Calculated properties

Mn₄NiO₈ in R-3m was studied in r²SCAN+rVV10, where its magnetic moment equals 0.46 μB/atom.